Calculated properties

According to DFT-PBE, SiGe3N4O2 (P1, No. 1) has a mean separation ⟨d⟩ between germanium and its 4 closest neighbors of 1.830 Å.